First-principles data

r²SCAN molecular dynamics run on reconstructed m-HfO₂(001) (initially bare) with 2.8 per nm² of O→2 F substitutions, recoil ejection of HfF2 from the surface, kick along the outward normal to the group HfF2 as a whole with ligands that it shared with its neighbours, which has 4 Hf-O and 2 F-Hf bonds to the surface and whose Hf lies 1.21 Å below the highest atom, 1.06 nm² cell at 0 K, one trajectory after a recoil of 21.6 eV, the departing fragment being the kicked atoms with any ligands that hung on them, less any that have broken away finished: perpendicular kinetic energy of the ejecting fragment, t = 13.4 fs = 19.13 eV, perpendicular kinetic energy of the ejecting fragment, t = 24.27 fs = 16.24 eV, perpendicular kinetic energy of the ejecting fragment, t = 38.31 fs = 13.07 eV, perpendicular kinetic energy of the ejecting fragment, t = 55.64 fs = 9.97 eV, perpendicular kinetic energy of the ejecting fragment, t = 73.23 fs = 7.67 eV, perpendicular kinetic energy of the ejecting fragment, t = 92.89 fs = 6.56 eV